DFT results

antiperovskite MgCo3C (Pm-3m, No. 221) by r2SCAN => shear modulus 107 GPa, Young modulus 268 GPa
Bi3Ir3O11 (Pn-3) by r2SCAN => atomic volume 12 Å³ per atom
tetragonal KSr7Ir4Ta4O24 (P-4, No. 81) by r2SCAN (remark: the magnetic order is undecided) => maximum atomic magnetic moment μ_max 0.11 μ_B, saturation magnetization 0.02 T, spin polarization ratio at the Fermi energy (absolute value) 57 %, FM stabilisation energy against the most favourable competing order 3 meV per magnetic atom
monoclinic UO2(SeO3) (P2_1/m, No. 11) by HSE06 => calculated smallest valence-to-conduction band separation at the same k-point 4.19 eV
trigonal Mg2Zr2N (P-3m1, No. 164) by r2SCAN => shear modulus 58 GPa, Young modulus 140 GPa
Cs2LiAlAsP (P-1), (100) surface by r2SCAN+rVV10 => E_vac − E_CBM (semilocal DFT) 1.24 eV, ionisation energy I at the semilocal level 3.14 eV
trigonal Ti10C9Bi (P3m1, No. 156) by r2SCAN => Wulff-averaged surface energy 0.31 J m-2, dominant facet family's share of the equilibrium crystal shape (ECS) area 93 %, Wulff shape elongation 1
orthorhombic YAl(BO3)2 (Ibam, No. 72) by r2SCAN => bulk modulus B_0 131 GPa
(001) orthorhombic Mo6ZnGa5C3 surface (Cmc2_1, No. 36), slab: large by r2SCAN => fluorine adsorption energy calculated with the r²SCAN functional -1.36 eV
Sc4V6C9 (Cm), compare: mixture by RPBE => RPBE equilibrium volume 10.88 Å³ per atom, ΔE_f (RPBE) -0.422 eV per atom
tetragonal ZnSbAsO6 (P4_2nm, No. 102) by r2SCAN+rVV10 => density 6.40 g/cc, energy above the convex hull of competing phases 52 meV atom⁻¹, cohesive energy (E_coh) 4.26 eV per atom
(114) tetragonal ZrNi8InGa6 surface (P4/mmm, No. 123) by r2SCAN => r2SCAN E_ads(CH4, molecular) -0.31 eV
orthorhombic Cs2AgPaTe4 (Fddd, No. 70) by r2SCAN => magnetic moment 0.0 μ_B/atom
(131) orthorhombic UNiSi2 surface (Cmcm, No. 63) by r2SCAN => E_vac − E_F 3.9 eV
(121) orthorhombic LaGaO3 surface by r2SCAN => E_surf 1.2 J m-2
monoclinic RbSc13Ti6S32 (P2/m, No. 10) by r2SCAN+rVV10 => ΔH_f -1.9 eV per atom
cubic VRu8Si7 (Pm-3m, No. 221) by r2SCAN => density 8.79 g/cc, energy above the convex hull of competing phases 25 meV atom⁻¹, cohesive energy (E_coh) 6.11 eV per atom, total density of states (TDOS) at E_F 0.21 per eV per atom
tetragonal CuGa5S8 (P-42m, No. 111) by r2SCAN+rVV10 => density 3.92 g/cc, energy above the convex hull of competing phases 5 meV atom⁻¹, cohesive energy (E_coh) 3.92 eV per atom
(101) MnP-type MoAs surface by r2SCAN => E_vac − E_F 4.7 eV
(0001) hexagonal Ag5Al surface (P-62m, No. 189) by the study of adsorption in HSE06+D4 (starting from r2SCAN's structures) => adsorption energy of hydrogen from HSE06 with the D4 dispersion correction -0.24 eV
half-Heusler TiPtGe, H interstitial defect (H_i) by r2SCAN+rVV10, against HSE06's band edges => donor transition level below the conduction band minimum 0.68 eV, acceptor energy level E_A measured from the top of the valence band 0.97 eV, min(E_T − E_V, E_C − E_T) for the deepest defect level 0.68 eV, formation energy of H_i⁺ at the VBM 1.09 eV
tetragonal Ta3Au4 (I4/mmm, No. 139) by PBEsol => atomic volume 17 Å³ per atom
InAl3N4 (I-42m) by HSE06 => calculated energy gap 3.8 eV
trigonal AlSiCN (P3m1, No. 156) by HSE06 => calculated smallest valence-to-conduction band separation at the same k-point 2.78 eV
(20-1) monoclinic Co19Si8B4 surface (C2, No. 5) by r2SCAN => E_surf 2.5 J m-2
rhombohedral Ba3Mo2O6N2 (R-3m, No. 166) by r2SCAN => atomic volume 17 Å³ per atom
orthorhombic SiO2 (Cmc2_1, No. 36) by HSE06 => calculated energy gap 7.7 eV; vs expt.: SiO2 (amorphous, fused silica): band gap 9.0 eV (298 K)
Cd2Ti4N3 (P-3m1) by r2SCAN => density 6.64 g/cc, energy above the convex hull of competing phases 20 meV atom⁻¹, cohesive energy (E_coh) 5.28 eV per atom, total density of states (TDOS) at E_F 0.55 per eV per atom
tetragonal Zn11Se10Cl2 (P-4m2, No. 115) by HSE06 => calculated smallest valence-to-conduction band separation at the same k-point 2.60 eV
Th2C (R-3m) by r2SCAN+D4 => magnetic moment 0.1 μ_B/atom
orthorhombic Pb2CdS3 (Pnma, No. 62) by r2SCAN+rVV10 => bulk modulus B_0 32 GPa
AlB2-type ZrB2, Cu as a dilute alloying solute by r2SCAN => ΔH_sol(Cu) 0.87 eV, solution enthalpy ΔH_sol of Cu at the solid solubility limit 1.14 eV, Cu impurity relaxation volume Ω_rel 9.1 Å³, change in heat of solution ΔH_sol on going from the elemental reference to saturation 0.27 eV